DFT results

[DFT (r2SCAN)] TiGe₃O₈ [Cmmm, #65]: magnetic moment = 0.00 μB per atom
[r²SCAN+rVV10] CaPo [Fm-3m]: magnetic moment = 0.00 μB per atom
[DFT (r2SCAN)] ordered Mg₀.₅Zn₀.₅GeAs₂ [P222₁, #17]: magnetic moment = 0.00 μB per atom
[r²SCAN+U] Fe₂PtO₅ [C2/c, #15]: magnetic moment = 0.00 μB per atom
[DFT (r2SCAN)] FeCoNi2 [P42/mmc]: magnetic moment = 1.50 μB per atom
[DFT (r2SCAN)] Ba₂Re₂O₉ [Pnma, #62]: magnetic moment = 0.00 μB per atom
[r²SCAN+rVV10] ordered Cd₀.₂₅Zn₀.₇₅Se [Pmn2₁, #31]: magnetic moment = 0.00 μB per atom
[DFT (r2SCAN)] Ta₃WN₄ [P-6m2, #187]: magnetic moment = 0.00 μB per atom
[DFT (r2SCAN)] ZnGa₂GeN₄ [Pmn2₁, #31]: magnetic moment = 0.00 μB per atom
[r²SCAN+rVV10] CsLiMg₃Bi₂Se [Aem2, #39]: magnetic moment = 0.00 μB per atom
[DFT (r2SCAN)] Na₂Sn₂S₃ [Cm, #8]: magnetic moment = 0.00 μB per atom
[optB86b-vdW] YSbTe₄ [P4mm, #99]: magnetic moment = 0.00 μB per atom
[DFT (r2SCAN)] In3S4 [Cm]: magnetic moment = 0.00 μB per atom
[DFT (r2SCAN)] ZrW₂N₄ [Pmc2₁, #26]: magnetic moment = 0.00 μB per atom
[DFT (PBEsol)] Lu₅YN₄ [R-3m, #166] (remark: the magnetic order is undecided): magnetic moment = 0.09 μB per atom
[DFT (r2SCAN)] Cs2Te [P42/mnm]: magnetic moment = 0.00 μB per atom
[DFT (r2SCAN)] half-Heusler TiCoAs [F-43m, #216]: magnetic moment = 0.00 μB per atom
[DFT (r2SCAN)] Y₃RhO [Cmcm, #63] (remark: the magnetic order is undecided): magnetic moment = 0.06 μB per atom
[r²SCAN+D4] AlBSe₃ [Cc, #9]: magnetic moment = 0.00 μB per atom
[r²SCAN+rVV10] Hf₅O₂S₈ [C2/m, #12]: magnetic moment = 0.00 μB per atom
[DFT (r2SCAN)] LiSbO3 [Pnna]: magnetic moment = 0.00 μB per atom
[r²SCAN+rVV10] Hg₂Ta₃Se₆ [Pc, #7] (remark: the magnetic order is undecided): magnetic moment = 0.18 μB per atom
[r²SCAN+U] MgNiO2 [P4/nmm]: magnetic moment = 0.00 μB per atom
[DFT (r2SCAN)] Y₅Ir₂Pb [I4/mcm, #140]: magnetic moment = 0.00 μB per atom
[DFT-LDA] Sc₆Ti₂O₁₃ [Amm2, #38]: magnetic moment = 0.00 μB per atom
[DFT (r2SCAN)] Zr₂O₃ (dizirconium trioxide) [P4₂/nmc, #137]: magnetic moment = 0.00 μB per atom
[DFT (r2SCAN)] LaIr2Si2 [I4/mmm]: magnetic moment = 0.00 μB per atom
[DFT (r2SCAN)] BeB₄S₇ [Cc, #9]: magnetic moment = 0.00 μB per atom
[hybrid DFT (HSE06)] LiCuAs₂ [Pna2₁, #33]: magnetic moment = 0.00 μB per atom
[DFT (r2SCAN)] V₃S₅ [C2/m, #12] (remark: the magnetic order is undecided): magnetic moment = 0.01 μB per atom
[DFT (r2SCAN)] TiFeCo₄Ge₂ [I4₁/amd, #141]: magnetic moment = 1.00 μB per atom
[r²SCAN+rVV10] Li₂TaO₃ [Immm, #71]: magnetic moment = 0.00 μB per atom